Simulation summary

Task: estimate the r2SCAN result for the (101) surface of Y4TaN5 (No. 12).
Answer: workfunction 1.63 eV

Q: What does r2SCAN give for Li4RhH5 (No. 87)?
A: The modulus of elasticity in shear is 39 GPa and the modulus of elasticity in tension is 92 GPa.